Crystal & Symmetry & Case & Functional & Remark & Result \\
\hline
gas-phase electron-impact dissociative ionization SnCl$_{4}$(PH$_{3}$) + e⁻ → Cl⁺ + SnCl$_{3}$(PH$_{3}$) + 2e⁻ & - & - & PBE0-D3(BJ)//ωB97X-D3(BJ) & not checked against measurements & thermochemical reaction threshold ΔE(0 K) 16.34 eV \\
B/P co-doped amorphous silica (3 B and 2 P per 14 Si, Si$_{28}$B$_{6}$P$_{4}$O$_{75}$ supercell) & - & one CO2 molecule, most favorable site in one cell, center to nearest glass atom 2.8 Å before insertion, shortest contact after insertion 2.78 Å for O–O & r2SCAN on r2SCAN+rVV10 geometries & not checked against measurements; the glass is a bond-switching model & incorporation energy E$_{inc}$ (free-gas reference, negative means bound) -0.10 eV \\
rutile TiO2 with 2 Nd for Ti and 1 O vacancy in 16 formula units & - & lowest arrangement found, stress-free, space group P1, the ideal rutile cell's axes a ≤ b, single domain at 0 K and fixed strain & DFT-LDA & the same calculation in r2SCAN+rVV10 missed its lab check; the rutile cell is partly reconstructed; the rutile cell can't hold a distortion that may lower it; the cell is polar, so this may be a frozen ferroelectric's response; undoped rutile TiO2 comes out much too soft & smallest principal value of the zero-frequency dielectric tensor 38.3; intermediate principal static relative permittivity 59.4; ε$_{static}$ (largest eigenvalue) 122 \\
cubic diamond (carbon) & - & Ge$_\text{C}$-V$_\text{C}$, total magnetic moment 1 μB for q = +1 and 2 μB for q = 0 & HISS & such values missed their lab check & E$_{em}$^vert (e⁻ capture, initial q = +1) 5.56 eV; vertical excitation energy from the defect level to the CBM, initial charge state 0 5.71 eV; vertical transition energy for radiative hole capture, initial charge state 0 0.31 eV; optical ionization energy (vertical) for hole detrapping from charge +1 0.46 eV \\
alpha′-Ag3In & Pm-3m & - & PBEsol + Boltzmann transport with electron-phonon scattering & the same calculation in r2SCAN missed its lab check & resistivity due to electron-phonon scattering at 295 K 5.06 μΩ·cm; carrier mean free path of the electrons at 295 K, as the ρλ product over the electron-phonon resistivity 17.8 nm \\
gas-phase dissociative ionization e⁻ + ZnMe(SH) → Zn(SH)⁺ + CH3 + 2 e⁻ & - & - & B2GP-PLYP-D3(BJ)//ωB97X-D3(BJ) & not checked against measurements & thermochemical reaction threshold ΔE(0 K) 11.19 eV \\
hydroxylated (101) surface of α-cristobalite SiO$_{2}$ with 4.9 single silanol groups nm⁻² & - & etch step (*O)Si(OH)3 + H2O(g) + H2O(g) → *OH + H2O(g) + Si(OH)4(g) (H2O breaking the last Si-O back bond, with a second H2O as the proton's relay; once the site has reacted with 2 H2O), surface unit cell of 1.63 nm² & ωB97M-V//r2SCAN+rVV10 with a CCSD(T) cluster correction & r2SCAN+rVV10 missed its lab check on barriers; a higher saddle may lie on the way; the saddle covers only a later part of the step & energy barrier from the adsorbed state 2.59 eV; transition-state energy relative to the separated reactants 1.24 eV \\
gaseous NMe2⁺ & - & triplet, cation of: dimethylaminyl radical & ωB97X-D3(BJ) & a ground state's spin is unsure; the ion is taken intact, though it has a lower isomer & net charge on each CH$_{3}$ group from Hirshfeld population analysis 0.41 e; N partial atomic charge (Hirshfeld) 0.17 e; ρ$_{spin}$ per CH$_{3}$ group (Hirshfeld) 0.31; Hirshfeld spin density on N 1.38 \\
self-trapped-hole peroxide state (q = +2) in low-density amorphous InGaZnO$_{4}$ (ρ = 5.53 g/cm³) & - & - & r²SCAN & a learned potential made the glass; not checked against measurements, and a related check on crystals missed & std. dev. of the (+2/0) CTL over VBM sites 0.17 eV; standard deviation of the (+2/0) charge transition level above the VBM, across sites at the top of the valence band 0.20 eV \\
otherwise hydrogen-terminated Si(001) 2x1 surface & - & reaction C2H4(g) → C2H4* (addition to dangling bonds; one C atom bonds to each site) at the two atoms of one dimer (bare Ge and bare Ge), surface cell area 2.36 nm² & transition-state theory on rev-vdW-DF2//r2SCAN+rVV10 & r2SCAN+rVV10 missed its lab check on barriers & log₁₀ of the first-order rate constant for reaction from the adsorbed state, in s⁻¹, at 800 °C 10.8; log₁₀ of the first-order rate constant for reaction from the adsorbed state, in s⁻¹, at 1000 °C 11.0 \\
an O vacancy holding one H in amorphous Ga-Zn oxide (Ga:Zn = 1:1) & - & charge -1, with H bonded to Zn at 1.58 Å, Zn at 1.89 Å, and 2.61 Å from the nearest O & r²SCAN & a learned potential made the glass; this method's wavenumbers just missed their lab check & largest harmonic wavenumber of the hydrogen vibrations 1640 1/cm; net charge on H by Bader partitioning -0.43 e \\
gaseous HfO & - & name: hafnium monoxide & ωB97X-D3(BJ) & - & Hf partial atomic charge (Hirshfeld) 0.47 e; O partial atomic charge (Hirshfeld) -0.47 e \\
a-Si$_{3}$N$_{4}$ surface at coverages of 4.3 nm⁻² for NH$_{2}$ and 4.3 nm⁻² for NH & - & etch step (*N)2SiF2 + HF(g) → (*N)SiF3 + *NH (HF breaking the Si-N back bond, with a neighbouring group of the surface as the proton's relay; once the site has reacted with 1 HF; the site also has a dative bond to *NH), at the Si that starts bonded to F at 1.64, F at 1.68, N at 1.86, N at 1.96 and N at 1.97 Å, whose 1.86 Å bond breaks, 1.16 nm² cell & rev-vdW-DF2//r2SCAN+rVV10 & r2SCAN+rVV10 missed its lab check on barriers; its edge-sharing tetrahedra may be unusually reactive; one patch of a glass that a learned potential made; one site of one small amorphous model; the surface is metastable, as it has a lower form & activation energy E$_{a}$ with respect to the adsorbed reactant state 1.27 eV; transition-state energy relative to the separated reactants 0.36 eV \\
trivalent silicon defect bonded to three Si atoms near the interface of HfO$_{2}$/SiO$_{2}$ on Si(001) & - & 0.4 Å into the Si from interface 1, the upper (001) face of Si against SiO2, total charge +1, reaction: Si-H + H on an anion → bare Si + H2 & r²SCAN & one path at one site in one model; the reactants have a lower arrangement; the same calculation in HSE06 missed its lab check & initial-state energy relative to the isolated neutral dangling bond, gas-phase H$_{2}$ and a hole at the Si valence-band maximum -0.03 eV \\
wz-GaN & - & biaxially strained (0%) (0001) film, monodomain state & r²SCAN & not checked against measurements & elastic stiffness coefficient c11 (Voigt notation) 362 GPa; elastic stiffness coefficient c12 (Voigt notation) 132 GPa; elastic stiffness coefficient c13 (Voigt notation) 95 GPa; elastic stiffness coefficient c33 (Voigt notation) 399 GPa; elastic stiffness coefficient c44 (Voigt notation) 98 GPa \\
Si$_{36}$O$_{75}$H$_{6}$ model of amorphous SiO$_{2}$ with a 1:6 OH-to-Si ratio & - & reaction Si-O + H2 → Si-H + H-O of one molecule with one Si-O bond, breaking one 1.64 Å bond, chosen for its low saddle-point energy, between an attacked Si with 4 O ligands and a leaving O linking 2 Si at an angle of 120° & transition-state theory on r2SCAN+rVV10 & not checked against measurements; the glass is a bond-switching model; no tunnelling or back reaction & lg A at 900 °C (prefactor A in s⁻¹, incl. ZPVE contribution) 10.1 \\
m-zirconium(IV) oxide & - & Mn$_\text{i}$ & r2SCAN with HSE06 band edges & a lower state may be missing; a further charge may be stable & highest thermodynamically stable charge state 4 e \\
non-crystalline In–Ga–Zn oxide with [In]:[Ga]:[Zn] = 1:3:6 & - & O atom (bonded to 1 Ga and 3 Zn; 1.57 Å from the defect) at an O vacancy (charge +2; the missing O was bonded to 1 Ga and 3 Zn; nearest metals Zn at 2.1 Å, Ga at 2.3 Å, Zn at 2.5 Å, Zn at 2.6 Å and Zn at 3.1 Å) & LAK on r2SCAN geometries & such values missed their lab check; a learned potential made the glass; includes a lasting rearrangement of the glass & C_Q(¹⁷O) 2.72 MHz \\
reaction Ir(MeCp)(chd)* + O* → Ir(MeCp)* + cyclo[CH(O)CHCH2CH2CHCH]* on Ir(111) precovered with 7.4 O per nm² & - & 1.61 nm² cell, chd: 1,3-cyclohexadiene & r2SCAN+rVV10//rev-vdW-DF2 & the same calculation in rev-vdW-DF2 missed its lab check on clean surfaces' barriers; an adsorbed state may be short-lived; the path may rise further; only an estimate, as no saddle converged & activation barrier from reactants adsorbed at infinite separation 1.37 eV \\
TaAs (tantalum monoarsenide) & I4$_{1}$md & unsupported nanowire of diameter 1.64 nm with its axis along [100], made, 42 atoms/cell, cell formula Ta$_{21}$As$_{21}$ & PBEsol on rescaled r2SCAN geometries & partly reconstructed from the ideal cut; functionals differ widely on its moments; its moments gain little, and may vanish with more k-points & highest atom-resolved magnetic moment 0.00 μ_B \\
Ru(tmm)(CO)3 adsorbed on Ru(10-11) & - & tmm: trimethylenemethane & RPBE//rev-vdW-DF2 & the same calculation in rev-vdW-DF2 missed its lab check on binding energies & Gibbs adsorption energy within the harmonic approximation at 200 °C and 10 Pa -0.30 eV; Gibbs adsorption energy within the harmonic approximation at 300 °C and 10 Pa 0.01 eV; Gibbs adsorption energy within the harmonic approximation at 400 °C and 10 Pa 0.32 eV \\
the gas-phase ligand exchange MoCl5 + Zn(C2H5)2 → Mo(C2H5)Cl4 + Zn(C2H5)Cl & - & - & transition-state theory with Eckart tunneling on PW6B95-D3(BJ)//ωB97X-D3(BJ) & not checked against measurements; overstated, as the saddle lies below the reactants & log10 rate constant (cm3 molecule-1 s-1, 100 °C, high-P limit) -12.5; log10 rate constant (cm3 molecule-1 s-1, 200 °C, high-P limit) -13.3; log10 rate constant (cm3 molecule-1 s-1, 300 °C, high-P limit) -13.7; log10 rate constant (cm3 molecule-1 s-1, 400 °C, high-P limit) -14.1 \\
gas-phase dissociative electron attachment e⁻ + TaCl4(OPh) → TaCl3(OPh)⁻ + Cl & - & - & r2SCAN-D4//ωB97X-D3(BJ) & not checked against measurements & thermochemical reaction threshold ΔE(0 K) 2.39 eV \\
gas-phase reaction W(OiPr)5 → W(OiPr)4 + OiPr & - & - & a collision-limit estimate on ωB97M(2)//PBE0-D3(BJ) & not checked against measurements & log10(k∞,max/s⁻¹) at 200 °C -16.8; log10(k∞,max/s⁻¹) at 300 °C -10.4; log10(k∞,max/s⁻¹) at 400 °C -5.9 \\
gaseous GaCl(NH3) & - & name: amminechlorogallium & r2SCAN-D4//ωB97X-D3(BJ) & not checked against measurements; the ion is at best metastable; a dipole-bound anion wouldn't show in this basis & AEA (anion consists of loosely bound fragments) 0.13 eV \\
aqueous conversion of [Al(C7H4O3)(H2O)4]⁺ (octahedral, singlet, ligand bound by 1 carboxyl O and 1 phenolic O) to [Al(C7H5O3)(OH)(H2O)3]⁺ (octahedral, singlet, ligand bound by 1 carboxyl O and 1 phenolic O, protonated at carboxyl O) & - & balanced by liquid water; ligand, in any protonation state: salicylate & PBE0-D3(BJ)/SMD//B3LYP-D4 with no outer waters & not checked against measurements & standard ΔG at 25 °C 18.0 kJ mol⁻¹ \\
reaction MoCp(CO)* → Mo(Cp)* + CO* on Mo(111) & - & - & optB88-vdW//rev-vdW-DF2 & this method puts whole depositions too far uphill & energy change of the surface reaction, each species adsorbed on its own -0.52 eV \\
polar orthorhombic (Pca21) ZrO2 with La on 3.12% of the cation sites, Y on 3.12% of the cation sites and compensating vacancies on 1.56% of the O sites & - & stress-free, one quasi-random Zr30LaYO63 cell, uniform polarization reversal with oxygen crossing the cation planes, through Pbcm & HSE06 on r2SCAN+rVV10 geometries & not checked against measurements & ΔE$_{sw}$ (switching barrier) 153.5 meV per formula unit \\
initially bare bixbyite Y2O3(111), after adsorbing 9.3 HCl per nm² & - & 1.94 nm² cell & r2SCAN+rVV10 & a rebuilt layer, which a real surface needn't reach; from a provisional projection & mean pre-modification ICOHP of the unbroken back bonds to O for a lifted surface Y atom that binds 5 added Cl -4.23 eV; average ICOHP of the intact Y–O back bonds after modification for a lifted surface Y atom bonded to 5 added Cl -2.91 eV \\
gaseous SnF3(NH2) & - & name: amidotrifluorotin & B2GP-PLYP-D3(BJ)//ωB97X-D3(BJ) & not checked against measurements & ionisation energy (vertical) 11.53 eV; IE_ad 10.46 eV; electron affinity at the fixed neutral geometry 0.72 eV; EA (adiabatic) 1.74 eV; anion vertical detachment energy 3.30 eV \\
gas-phase transition state leading from Si(CH$_{3}$)$_{3}$(OCH$_{3}$) + Si(O)(OSiH$_{3}$)$_{3}$ to Si(CH$_{2}$)(CH$_{3}$)$_{2}$(OCH$_{3}$) + Si(OH)(OSiH$_{3}$)$_{3}$ & - & doublet path; second reactant: a molecular model of a non-bridging oxygen, which is an Si-O radical; surface modeled: silica & ωB97X-D3(BJ) & - & r_C–H (breaking bond) 1.16 Å; Mayer bond order for the C-H bond being cleaved 0.76; length of the forming O–H bond 1.46 Å; Mayer bond order (MBO) of the O–H bond being formed 0.21 \\
CH$_{4}$* on the Mo/N-terminated β-Mo$_{2}$N(001) surface & - & - & rev-vdW-DF2 & - & ΔZPVE on adsorption 0.02 eV; Bader net charge Q$_{ads}$ -0.04 e; ΔΦ upon adsorption (1 adsorbate per 1.08 nm²) -0.30 eV; highest harmonic vibrational frequency of the adsorbate 3074 1/cm \\